[r2SCAN+rVV10] a-Hf0.62Y0.38O0.886N0.616 (remark: a learned potential made the glass): harmonic c_V at 100 K = 0.129 kJ/(kg K), harmonic c_V at 150 K = 0.188 kJ/(kg K), harmonic c_V at 200 K = 0.232 kJ/(kg K), harmonic c_V at 250 K = 0.265 kJ/(kg K), harmonic c_V at room temperature = 0.289 kJ/(kg K), harmonic c_V at 400 K = 0.319 kJ/(kg K)
[r2SCAN+rVV10] amorphous Si40Al31Hf29 oxynitride with 26% N (remark: a learned potential made the glass): harmonic c_V at 500 K = 0.561 kJ/(kg K), harmonic c_V at 600 K = 0.591 kJ/(kg K)
[r2SCAN+rVV10] a-In12Ge31Si13Se44 (remark: a learned potential made the glass): harmonic c_V at 500 K = 0.325 kJ/(kg K), harmonic c_V at 600 K = 0.328 kJ/(kg K)
[r2SCAN meta-GGA] Co68Ta6B26 metallic glass (remark: a learned potential made the glass): harmonic c_V at 500 K = 0.432 kJ/(kg K), harmonic c_V at 600 K = 0.441 kJ/(kg K)
[r2SCAN meta-GGA] Zr66.7Co33.3 metallic glass (remark: a learned potential made the glass): harmonic c_V at 100 K = 0.220 kJ/(kg K), harmonic c_V at 150 K = 0.263 kJ/(kg K), harmonic c_V at 200 K = 0.282 kJ/(kg K), harmonic c_V at 250 K = 0.292 kJ/(kg K), harmonic c_V at room temperature = 0.297 kJ/(kg K), harmonic c_V at 400 K = 0.303 kJ/(kg K)
[r2SCAN+rVV10] amorphous 57.1PbO·25Bi2O3·17.9Ga2O3 (remark: a learned potential made the glass): harmonic c_V at 100 K = 0.140 kJ/(kg K), harmonic c_V at 150 K = 0.181 kJ/(kg K), harmonic c_V at 200 K = 0.211 kJ/(kg K), harmonic c_V at 250 K = 0.232 kJ/(kg K), harmonic c_V at room temperature = 0.246 kJ/(kg K), harmonic c_V at 400 K = 0.264 kJ/(kg K)
[r2SCAN+rVV10] amorphous 75.8ZrO2·24.2Nb2O5 (remark: a learned potential made the glass): harmonic c_V at 500 K = 0.557 kJ/(kg K), harmonic c_V at 600 K = 0.576 kJ/(kg K)
[r2SCAN meta-GGA] amorphous Fe57Co21Ta12Mo10 (remark: a learned potential made the glass): harmonic c_V at 500 K = 0.320 kJ/(kg K), harmonic c_V at 600 K = 0.323 kJ/(kg K)
[r2SCAN meta-GGA] Ti53Cu15Si32 metallic glass (remark: a learned potential made the glass): harmonic c_V at 100 K = 0.266 kJ/(kg K), harmonic c_V at 150 K = 0.379 kJ/(kg K), harmonic c_V at 200 K = 0.444 kJ/(kg K), harmonic c_V at 250 K = 0.482 kJ/(kg K), harmonic c_V at room temperature = 0.505 kJ/(kg K), harmonic c_V at 400 K = 0.531 kJ/(kg K)
[r2SCAN+rVV10] amorphous 43.3Ta2O5·37.3GeO2·13.4ZnO·6Al2O3 (remark: a learned potential made the glass): harmonic c_V at 500 K = 0.414 kJ/(kg K), harmonic c_V at 600 K = 0.430 kJ/(kg K)
[r2SCAN+rVV10] amorphous Sn56In44 oxide (remark: a learned potential made the glass): harmonic c_V at 500 K = 0.429 kJ/(kg K), harmonic c_V at 600 K = 0.442 kJ/(kg K)
[r2SCAN+rVV10] a-Al0.85Sc0.15O0.6N0.6 (remark: a learned potential made the glass): harmonic c_V at 100 K = 0.207 kJ/(kg K), harmonic c_V at 150 K = 0.374 kJ/(kg K), harmonic c_V at 200 K = 0.525 kJ/(kg K), harmonic c_V at 250 K = 0.649 kJ/(kg K), harmonic c_V at room temperature = 0.746 kJ/(kg K), harmonic c_V at 400 K = 0.880 kJ/(kg K)
[r2SCAN meta-GGA] amorphous Fe38Co27B24Sc11 (remark: a learned potential made the glass): harmonic c_V at 500 K = 0.524 kJ/(kg K), harmonic c_V at 600 K = 0.534 kJ/(kg K)
[r2SCAN+rVV10] a-Si0.76Al0.24O1.742N0.092 (remark: a learned potential made the glass): harmonic c_V at 500 K = 0.979 kJ/(kg K), harmonic c_V at 600 K = 1.04 kJ/(kg K)
[r2SCAN+rVV10] a-Ge26As28Te18Se28 (remark: a learned potential made the glass): harmonic c_V at 100 K = 0.206 kJ/(kg K), harmonic c_V at 150 K = 0.245 kJ/(kg K), harmonic c_V at 200 K = 0.264 kJ/(kg K), harmonic c_V at 250 K = 0.274 kJ/(kg K), harmonic c_V at room temperature = 0.279 kJ/(kg K), harmonic c_V at 400 K = 0.285 kJ/(kg K)
[r2SCAN+rVV10] amorphous Si56B44 oxide (remark: a learned potential made the glass; the cells have voids): harmonic c_V at 100 K = 0.294 kJ/(kg K), harmonic c_V at 150 K = 0.443 kJ/(kg K), harmonic c_V at 200 K = 0.573 kJ/(kg K), harmonic c_V at 250 K = 0.687 kJ/(kg K), harmonic c_V at room temperature = 0.785 kJ/(kg K), harmonic c_V at 400 K = 0.943 kJ/(kg K)
[r2SCAN+rVV10] amorphous B70Si16Al14 oxide (remark: a learned potential made the glass; the cells have voids): harmonic c_V at 500 K = 1.14 kJ/(kg K), harmonic c_V at 600 K = 1.23 kJ/(kg K)
[r2SCAN+rVV10] a-Si0.76B0.24O1.144N0.49 (remark: a learned potential made the glass): harmonic c_V at 500 K = 1.01 kJ/(kg K), harmonic c_V at 600 K = 1.09 kJ/(kg K)
[r2SCAN+rVV10] amorphous Ti58Ta42 oxide (remark: a learned potential made the glass): harmonic c_V at 500 K = 0.505 kJ/(kg K), harmonic c_V at 600 K = 0.525 kJ/(kg K)
[r2SCAN+rVV10] a-Si0.91Al0.09O0.387N1.046 (remark: a learned potential made the glass): harmonic c_V at 100 K = 0.176 kJ/(kg K), harmonic c_V at 150 K = 0.328 kJ/(kg K), harmonic c_V at 200 K = 0.470 kJ/(kg K), harmonic c_V at 250 K = 0.594 kJ/(kg K), harmonic c_V at room temperature = 0.699 kJ/(kg K), harmonic c_V at 400 K = 0.857 kJ/(kg K)
[r2SCAN meta-GGA] Fe40Co25B35 metallic glass (remark: a learned potential made the glass): harmonic c_V at 100 K = 0.220 kJ/(kg K), harmonic c_V at 150 K = 0.330 kJ/(kg K), harmonic c_V at 200 K = 0.405 kJ/(kg K), harmonic c_V at 250 K = 0.456 kJ/(kg K), harmonic c_V at room temperature = 0.491 kJ/(kg K), harmonic c_V at 400 K = 0.535 kJ/(kg K)
[r2SCAN+rVV10] a-Ge30Sb36Te34 (remark: a learned potential made the glass): harmonic c_V at 100 K = 0.179 kJ/(kg K), harmonic c_V at 150 K = 0.203 kJ/(kg K), harmonic c_V at 200 K = 0.213 kJ/(kg K), harmonic c_V at 250 K = 0.219 kJ/(kg K), harmonic c_V at room temperature = 0.222 kJ/(kg K), harmonic c_V at 400 K = 0.225 kJ/(kg K)
[r2SCAN+rVV10] amorphous 49.1ZnO·17Ga2O3·33.9GeO2 (remark: a learned potential made the glass): harmonic c_V at 100 K = 0.220 kJ/(kg K), harmonic c_V at 150 K = 0.319 kJ/(kg K), harmonic c_V at 200 K = 0.395 kJ/(kg K), harmonic c_V at 250 K = 0.452 kJ/(kg K), harmonic c_V at room temperature = 0.496 kJ/(kg K), harmonic c_V at 400 K = 0.553 kJ/(kg K)
[r2SCAN+rVV10] amorphous In53Ge22Zn13Al12 oxide (remark: a learned potential made the glass): harmonic c_V at 100 K = 0.185 kJ/(kg K), harmonic c_V at 150 K = 0.269 kJ/(kg K), harmonic c_V at 200 K = 0.335 kJ/(kg K), harmonic c_V at 250 K = 0.385 kJ/(kg K), harmonic c_V at room temperature = 0.422 kJ/(kg K), harmonic c_V at 400 K = 0.471 kJ/(kg K)